[r²SCAN] SnNbHf (space group I4mm, No. 107): phonon-induced electrical resistivity parallel to the basal plane at room temperature = 77.01 μΩ-cm, phonon-limited resistivity along the c axis at room temperature = 50.77 μΩ-cm, EPC constant λ = 0.620, electronic MFP λe (T = 300 K) = 2.570 nm
[PET-OMat-S (machine-learned potential)] Au6PdCd (space group I4/mmm, No. 139): lowest optical-branch frequency at the BZ center (negative for an imaginary mode) = 47.18 cm-1